At the r2SCAN level, a neutral Bi-on-Sb antisite defect (Bi_Sb) in a sheet of SnBiSbTe4 (supercell of 28 atoms) (remark: doubtful) shows an EA of 4.23 eV.